Simulation summary

When diffusion of the interstitial O along the coincidence interface of tetragonal MoSi2(110) with TiN(001) (matched at 6:12 surface cells, rotated by 1.7°, TiN strained by 2.7% and -3.8%) is calculated with r2SCAN (remark: this method missed its lab check; an idealized interface), the segregation energy from the same defect in bulk MoSi2 (negative if bound) is -3.51 eV.
When diffusion of the pair of substitutional Co and a vacancy on Si sites along the (114)[1-10] symmetric tilt grain boundary in C11b MoSi2 is calculated with PBEsol (remark: not checked against measurements; may be too low, as the bulk's cell is small), the segregation energy from the same defect in bulk MoSi2 (negative if bound) is -5.54 eV.